Calculated properties

compound & symmetry & method & result \\
\hline
KLiO & Cmce & r²SCAN & energy above competing phases 8 meV/atom \\
rhombohedral NaTlCl$_{3}$ & R3 & r²SCAN+rVV10 & energy above competing phases 21 meV/atom \\
monoclinic Nd$_{8}$Ti$_{8}$O$_{19}$Se$_{9}$ & Pm & r²SCAN & energy above competing phases 39 meV/atom \\
monoclinic Al$_{2}$O$_{2}$(O$_{2}$) & C2/m & HSE06 & energy above competing phases 200 meV/atom \\
tetragonal Pd$_{3}$AuTl$_{2}$Se & I4/mmm & r²SCAN+rVV10 & energy above competing phases 30 meV/atom; states at Fermi level 0.24 per eV per atom \\
triclinic Al(N$_{3}$)Cl$_{2}$ & P-1 & r²SCAN+rVV10 & energy above competing phases 294 meV/atom \\
hexagonal NaGeAs & P6$_{3}$mc & r²SCAN+rVV10 & energy above competing phases 3 meV/atom \\
rhombohedral Ti$_{3}$N$_{2}$H & R3m & r²SCAN & energy above competing phases 10 meV/atom; states at Fermi level 0.39 per eV per atom \\
orthorhombic NaAgO$_{2}$ & Pnma & r²SCAN+rVV10 & energy above competing phases 50 meV/atom \\
monoclinic Pt$_{3}$B & Cm & r²SCAN & energy above competing phases 13 meV/atom; states at Fermi level 0.35 per eV per atom \\
monoclinic NO$_{2}$Cl & P2$_{1}$ & optB86b-vdW & energy above competing phases 30 meV/atom \\
LiPd2In & I4/mmm & r²SCAN & energy above competing phases -60 meV/atom; states at Fermi level 0.23 per eV per atom \\
orthorhombic RbCN & Pmmn & r²SCAN+rVV10 & energy above competing phases 131 meV/atom \\
hexagonal Ti$_{3}$Ir$_{2}$PdGa$_{3}$ & P-62m & r²SCAN & energy above competing phases -25 meV/atom \\
trigonal LaThPd$_{2}$P$_{2}$ & P-3m1 & r²SCAN & energy above competing phases 20 meV/atom; states at Fermi level 0.56 per eV per atom \\
hexagonal ordered K$_{0.5}$Na$_{0.5}$ & P6$_{3}$/mmc & r²SCAN & energy above competing phases 17 meV/atom; states at Fermi level 0.61 per eV per atom \\
tetragonal BiHgI$_{5}$ & P4/n & r²SCAN+rVV10 & energy above competing phases 55 meV/atom \\
monoclinic K$_{2}$NaB$_{3}$O$_{6}$ & C2/c & r²SCAN & energy above competing phases 12 meV/atom \\
GaBrCl & C2/m & r²SCAN+D4 & energy above competing phases 4 meV/atom \\
CaPdCu2Be2 & Cmmm & r²SCAN & energy above competing phases 40 meV/atom; states at Fermi level 0.35 per eV per atom \\
SbCl4F & I-4 & r²SCAN+rVV10 & energy above competing phases 0 meV/atom \\
cubic ThRh$_{3}$B & Pm-3m & r²SCAN & energy above competing phases -30 meV/atom; states at Fermi level 0.08 per eV per atom \\
SrPd2Ga & P63/mmc & r²SCAN & energy above competing phases 28 meV/atom; states at Fermi level 0.44 per eV per atom \\
tetragonal LiCuAl$_{5}$ & P4/mmm & r²SCAN & energy above competing phases 40 meV/atom; states at Fermi level 0.30 per eV per atom \\